crystal	space group	functional	result
Cs₂(NO₂)Cl	Pmm2	DD-RSH-CAM with spin-orbit coupling	calculated E_gap 7.2 eV
SnBrF₃	P4/nmm	DFT-r2SCAN	ε∞ (r2SCAN) 2.70